Simulation summary

Formula & Case & Functional & Remark & ΔΔE_TS (covered − clean, each vs. gas phase) [eV] \\
\hline
reaction Rh(EtCp)(cod)* + O* → Rh(cyclo[CCH2CH2CHCHCH2CH2CH])(EtCp)* + OH* on Rh(211) precovered with 7.9 O per nm² & 1.78 nm² cell, cod: 1,5-cyclooctadiene & RPBE//rev-vdW-DF2 & the barrier may be too high, as the path starts above the reactants' lowest state; the surface itself rearranges; it binds differently on the clean surface; the clean surface's cell may differ in width & 1.97 \\
CH$_{3}$CH$_{2}$I* dissociation to CH$_{3}$CHI* + H* on I/Mo(110) with 5.3 I atoms/nm² & supercell area of 1.12 nm² & optB88-vdW//rev-vdW-DF2 & the same calculation in rev-vdW-DF2 missed its lab check on clean surfaces' barriers; the barrier may be too high, as the path starts above the reactants' lowest state; the layer rearranges into a higher form than its reference, and a lower one may exist; the clean surface's value is doubtful & 1.49 \\
H$_{2}$O(a) → OH(a) + H(a) on Ir(211) precovered with 1.6 hexafluoroacetylacetonato ligands/nm² & 1.82 nm² cell, hfac: hexafluoroacetylacetonate & RPBE//rev-vdW-DF2 & the clean surface's cell may differ in width & 0.06 \\
the reaction CH3CH2OH* → CH2CH2OH* + H* on Ru(0001) precovered with 3.1 Me-amd per nm² & 1.59 nm² cell, Me-amd: N,N'-dimethylacetamidinate & rev-vdW-DF2 & this method missed its lab check on clean surfaces' barriers; it binds differently on the clean surface; the clean surface's cell may differ in width & 0.88 \\
SiH$_{3}$–Cl bond-breaking step SiH$_{3}$Cl* → SiH$_{3}$* + Cl* on Si-terminated NbSi$_{2}$(10$\bar{1}$2) with 3.9 N(CH$_{3}$)$_{2}$ nm⁻² preadsorbed & supercell area of 1.53 nm² & RPBE//rev-vdW-DF2 & the layer rearranges into a higher form than its reference, and a lower one may exist; only an estimate, as no saddle converged; it binds differently on the clean surface & 1.23 \\
reaction Ni(EtCp)2* → Ni(cyclo[C(CHCH3)CHCHCHCH])(EtCp)* + H* on Al/Ni-terminated NiAl(110) precovered with 21.9 Ni per nm² & supercell area of 1.64 nm² & optB88-vdW//rev-vdW-DF2 & the same calculation in rev-vdW-DF2 missed its lab check on clean surfaces' barriers; the program warned about an electronic state; it binds differently on the clean surface & -1.52 \\